Computed values

According to r2SCAN, CaCd2C3N6 in C2/m has a CBM effective mass of 0.67 m_e.